Simulation summary

| Crystal | Space group | Theory | Distance to the next valence band of its spin [eV] |
|---|---|---|---|
| NaPbVCl6 | P312 | r2SCAN+U+rVV10 | 0.06 |
| Ca9Fe2N8 | C2/m | r2SCAN meta-GGA | 0.71 |
| BaCaMnS3 | Cmcm | r2SCAN+rVV10 | 0.00 |
| InVF3 | Pm-3m | r2SCAN+U | 0.00 |